When a neutral Co vacancy in Sr3CoIrO6 in R-3c (44-atom cell, from the pure elements) is calculated with r2SCAN (remark: doubtful: the run may have ended in a false, metastable or unconverged electronic or spin state), the E_form is 1.08 eV.
When a neutral missing Al atom in Ti7Al6 in R-3m (in the titanium-rich limit, using a cell of 52 atoms) is calculated with r2SCAN+D3(BJ)-ATM, the E_form is 1.34 eV.
When a neutral Sc vacancy (site 2 of 4) in Y2Sc4InN7 in Imm2 (28-atom cell, from the pure elements) is calculated with PET-OMat-S (machine-learned potential), the E_form is 8.92 eV.
When a neutral As-on-Al antisite in Ga6AlBAs8 in Pm (64-atom cell, from the pure elements) is calculated with BEEF-vdW (remark: doubtful: it includes the strain energy of another functional's geometry), the E_form is 2.55 eV.
We ran HSE06 on a neutral La vacancy in LaGaSe2 in C2 (32-atom cell, from the pure elements) (remark: doubtful: it includes the strain energy of another functional's geometry) and found that its E_form is 5.99 eV.
When a neutral missing Cu atom in ZrRhCuSi2 in I-4m2 (25-atom simulation cell, with respect to the elemental phases) is calculated with r2SCAN, the E_form is 0.80 eV.
We ran SevenNet-0 (machine-learned potential) on a neutral missing P atom (site 3 of 3) in AsP3 in R3m (in the arsenic-rich limit, using a cell of 64 atoms) (remark: doubtful: it includes the strain energy of another functional's geometry) and found that its E_form is 0.91 eV.
We ran SevenNet-0 (machine-learned potential) on a neutral B interstitial in Ti5Ru2C3 in R-3m (40-atom cell, from the pure elements) and found that its E_form is -1.51 eV.
When a neutral Si vacancy (next to 10 Mo) in Mo10Si5P in C2 (32-atom cell, from the pure elements) is calculated with PET-OMat-S (machine-learned potential), the E_form is 3.12 eV.
When a neutral missing Mn atom in YMn4Al8 in I4/mmm (26-atom simulation cell, with respect to the elemental phases) is calculated with PET-OMat-S (machine-learned potential), the E_form is 1.68 eV.
When a neutral N interstitial in ordered Ta0.5Nb0.5C in P-6m2 (32-atom simulation cell, with respect to the elemental phases) is calculated with HSE06 (remark: doubtful: it includes the strain energy of another functional's geometry), the E_form is 1.77 eV.
When a neutral F interstitial in BiIn2Sb3Te9 in P1 (30-atom simulation cell, with respect to the elemental phases) is calculated with LDA (remark: doubtful: it includes the strain energy of another functional's geometry), the E_form is -2.65 eV.